First-principles data

Ba₂SnPbRh₂Ge₄ (space group Amm2) | DFT-r2SCAN | theoretical density 7.786 g/cm^3 | ⟨d_NN⟩ 2.736 Å | a 6.641 Å | cell parameter along the b axis 6.629 Å | lattice parameter c 10.63 Å | average distance d_avg from Sn to the 5 nearest atoms 2.828 Å
PdNi₅ (space group P-62m) | HSE12s | calculated E_gap 0.0 eV
wurtzite GaP, Ni atom occupying a Ga lattice site, 1 in 18 | DFT-HSE06 (remark: doubtful) | total spin moment per cell 3 Bohr magnetons | largest local magnetic moment (spin contribution) 1.404 Bohr magnetons
wolframite-type ScTaO₄, Br atom occupying an O lattice site (next to 2 Sc and 1 Ta), 1 in 16 | DFT-HSE06 (remark: doubtful: differences from other cells or methods may come from unequal k-meshes, smearings or other settings) | largest local magnetic moment (spin contribution) 0.316 Bohr magnetons
CaMoSiO5 (space group C2/c), neutral Ca vacancy, 32-atom cell | DFT-HSE06 | calculated maximum bandgap in the neighbourhood of the Fermi energy 1.805 eV | calculated gap between the highest occupied and lowest unoccupied levels 0.549 eV | largest local magnetic moment (spin contribution) 0.970 Bohr magnetons
CdHg₄S₂Se₃(100) (space group Imm2), 4.3 Å film | BEEF-vdW | E_vac − E_VBM 5.7 eV
Na₂H₄BO₄Cl (space group P4/nmm), Te atom occupying a Cl lattice site, 1 in 4 | PBEsol+SOC | total spin moment per cell 0.996 Bohr magnetons | largest local magnetic moment (spin contribution) 0.404 Bohr magnetons | highest atom-resolved orbital moment m_L in absolute value 0.375 Bohr magnetons
Ta₂Co₃Al₃ (space group P-4m2), Ga atom occupying a Co lattice site (next to 4 Al, 4 Co and 4 Ta), 1 in 12 | PET-OMat-S (machine-learned potential) | ΔE_sub -0.3 eV